When the gas-phase reaction Hf(OMe)4(CO) → Hf(OMe)4 + CO is calculated with PBE0-D3(BJ) (remark: not checked against measurements), the bond dissociation energy at 298 K (as an enthalpy) is 8.0 kJ/mol and the reaction entropy at 298 K and 1 bar is 85 J/(mol K).
We ran ωB97M-V//PBE0-D3(BJ) on the gas-phase reaction Rh(EtCp)(chd) → Rh(EtCp) + chd (chd: 1,3-cyclohexadiene) (remark: not checked against measurements; unsure, as CCSD(T) disagrees) and found that its bond dissociation energy at 298 K (as an enthalpy) is 312.5 kJ/mol, its ΔG (298 K, 1 bar) is 247 kJ/mol, its ΔG (500 K, 1 bar) is 201 kJ/mol and its ΔG (700 K, 1 bar) is 156 kJ/mol.